Computed values

Cs₂AgH₂I₂F₃ in C2, (130)-oriented surface / r²SCAN+rVV10 / surface energy 0.2 J/m²
Pt₃Cd₇ in I4/mmm, neutral platinum vacancy defect / r²SCAN / change of the net moment by a vacancy 0.00 μB
InAs₃O₉ in P2₁/c / HSEsol / formation energy -1.3 eV per atom
ScPd₂Zn in Fm3̄m / r²SCAN / formation energy -0.8 eV per atom
RbNaTa2O6 in P4/mmm / r²SCAN / net magnetic moment 0.0 μB per atom
Ca₁₂Si₃O₁₆(OH)₄ in P4̄ / GGA-PBEsol / net magnetic moment 0.0 μB per atom
Ca₆Au₅Sb in Immm / r²SCAN / formation energy -0.9 eV per atom
LiMg₃InO₅ in Cmcm / G0W0@r²SCAN, before the exciton / calculated band gap by G0W0, before the exciton 5.22 eV
ScGe₂VSe₆ in Fdd2 / r²SCAN+rVV10 / calculated band gap 0.0 eV
HfSb₆SiTe₁₂ in P3m1 / r²SCAN+rVV10 / net magnetic moment 0.0 μB per atom
BaLaAu₃ in Cmcm, (131)-oriented surface / r²SCAN / surface energy 0.6 J/m²
Lu3Al3V2O12 in Ia-3d, neutral Al vacancy / r²SCAN / change of the net moment by a vacancy -3 μB